Simulation summary

dehydrated a-SiO2 (1.4 free OH nm⁻², strained and exposed Si), reaction O-H* + GeH4 → O-GeH3* + H2, 1.45 nm² supercell, gas pressure 10 Pa / transition-state theory on ωB97M-V//r2SCAN+rVV10 (remark: r2SCAN+rVV10 missed its lab check on sticking probabilities; one patch of a glass that a learned potential made; the slab has a lower form; with estimated vibrations) / log10 of the net rate per site in s⁻¹, ignoring competing reactions (150 °C): -19.1 / log10 of the net rate per site in s⁻¹, ignoring competing reactions (250 °C): -15.3 / log10 of the net rate per site in s⁻¹, ignoring competing reactions (350 °C): -12.6 / log10 of the net rate per site in s⁻¹, ignoring competing reactions (450 °C): -10.7
bare W(110), reaction HfCl4 → HfCl3* + Cl* at a full inhibitor layer of 1,3-dimethylimidazol-2-ylidene (bound by IMe → C5H7N2* + ½ H2; 3.4 per nm²), less one molecule per cell,, 1.48 nm² cell, gas at 10 Pa / transition-state theory on r2SCAN+rVV10 (remark: not checked against measurements; with estimated vibrations) / log10 of the net rate per site in s⁻¹, ignoring competing reactions (150 °C): 4.2 / log10 of the net rate per site in s⁻¹, ignoring competing reactions (250 °C): 4.1 / log10 of the net rate per site in s⁻¹, ignoring competing reactions (350 °C): 4.1